FeMn (Pmma, No. 51) | MACE-MPA-0 (machine-learned potential) | ΔH_f: -0.02 eV/atom